DFT results

With r²SCAN+rVV10, we obtain for tricarbonyl(trimethylenemethane)ruthenium adsorbed on a full inhibitor layer of butyltrihydroxysilane (bound by Si(nBu)(OH)3 → SiC4H11O3* + H*; 2.8 per nm²), less one molecule per cell, on methylated amorphous SiO<sub>2</sub> as a model for SiOCH, with 2.8 Si–CH<sub>3</sub> nm⁻² and 1.4 OH nm⁻² (A = 1.45 nm² per cell) (remark: one patch of a glass that a learned potential made; the slab may have a lower form) a nearest-neighbor distance from the molecule's O to inhibitor H of 2.15 angstrom, a vertical position of the precursor's Ru atom relative to the topmost non-hydrogen atom of the unperturbed layer, positive above of -0.7 angstrom and a net Bader charge of the adsorbed molecule of 0.00 e.

With r²SCAN+rVV10, we obtain for tricarbonyl(trimethylenemethane)ruthenium adsorbed on a full inhibitor layer of butanethiol (bound by BuSH → C4H9S* + ½ H2; 6.1 per nm²) on clean copper (111) surface (A = 1.48 nm² per cell) a nearest-neighbor distance from the molecule's O to inhibitor H of 2.73 angstrom, a vertical position of the precursor's Ru atom relative to the topmost non-hydrogen atom of the unperturbed layer, positive above of 4.0 angstrom and a net Bader charge of the adsorbed molecule of -0.02 e.

With r²SCAN+rVV10, we obtain for tricarbonyl(trimethylenemethane)ruthenium adsorbed on a full inhibitor layer of hexanethiol (bound by HexSH → C6H13S* + ½ H2; 5.7 per nm²) on clean ruthenium (0001) surface (A = 1.57 nm² per cell) a nearest-neighbor distance from the molecule's O to inhibitor H of 2.69 angstrom, a vertical position of the precursor's Ru atom relative to the topmost non-hydrogen atom of the unperturbed layer, positive above of 3.9 angstrom and a net Bader charge of the adsorbed molecule of -0.01 e.

Calculations on Mo(CO)6 adsorbed on a full inhibitor layer of hexanethiol (bound by HexSH → C6H13* + S* + ½ H2; 2.6 per nm²) on clean molybdenum (110) surface (A = 1.54 nm² per cell) with r²SCAN+rVV10 yield a nearest-neighbor distance from the molecule's O to inhibitor H of 2.41 angstrom, a vertical position of the precursor's Mo atom relative to the topmost non-hydrogen atom of the unperturbed layer, positive above of -0.2 angstrom and a net Bader charge of the adsorbed molecule of -0.06 e.

Calculations on Mo(CO)6 adsorbed on a full inhibitor layer of 1,3-dimethylimidazol-2-ylidene (bound by IMe → C5H7N2* + ½ H2; 3.4 per nm²) on bare W(110) (1.48 nm² cell) with r²SCAN+rVV10 yield a nearest-neighbor distance from the molecule's O to inhibitor H of 2.38 angstrom, a vertical position of the precursor's Mo atom relative to the topmost non-hydrogen atom of the unperturbed layer, positive above of 2.3 angstrom and a net Bader charge of the adsorbed molecule of -0.29 e.

Calculations on MoO2Br2 adsorbed on a full inhibitor layer of butanethiol (bound by BuSH → C4H9S* + ½ H2; 5.6 per nm²) on bare TiN(100) (1.78 nm² cell) with r²SCAN+rVV10 (remark: the reference layer relaxed to a lower form) yield a nearest-neighbor distance from the molecule's O to inhibitor H of 2.49 angstrom, a vertical position of the precursor's Mo atom relative to the topmost non-hydrogen atom of the unperturbed layer, positive above of 3.1 angstrom and a net Bader charge of the adsorbed molecule of -0.22 e.